Simulation summary

ordered W₀.₅Mo₀.₅ [#25] was studied in DFT-PBEsol, where its theoretical band gap equals 0.00 eV.

GaAlInP2As [Cm] was studied in PBE0@PBE, where its theoretical band gap equals 2.44 eV.